Calculated properties

r2SCAN meta-GGA run on PaO2Cl in P21/c finished: net magnetic moment = 0.0 μB/atom
r2SCAN meta-GGA run on Na2Ni2O4I in P2/m (remark: the magnetic order is undecided) finished: net magnetic moment = 0.1 μB/atom
vdW-DF-cx run on BiTeBr (bismuth telluride bromide) in P3m1 finished: net magnetic moment = 0.0 μB/atom
r2SCAN meta-GGA run on Mg5N2S2 in R-3m finished: net magnetic moment = 0.0 μB/atom
r2SCAN meta-GGA run on Pb6As2S9 in P-3 finished: net magnetic moment = 0.0 μB/atom
r2SCAN meta-GGA run on InNbO4 (indium orthoniobate) in Pnc2 finished: net magnetic moment = 0.0 μB/atom
r2SCAN meta-GGA run on B6S in R-3m finished: net magnetic moment = 0.0 μB/atom
r2SCAN meta-GGA run on TlSb2O6 in P-31m finished: net magnetic moment = 0.0 μB/atom
r2SCAN meta-GGA run on GdTiTaO6 in P312 finished: net magnetic moment = 0.8 μB/atom
r2SCAN+rVV10 run on SrAl2Se4 in Cccm finished: net magnetic moment = 0.0 μB/atom
r2SCAN+rVV10 run on PbYCl5 in C2/c finished: net magnetic moment = 0.0 μB/atom
r2SCAN+U run on U2O4BrCl3 in C2/m finished: net magnetic moment = 0.0 μB/atom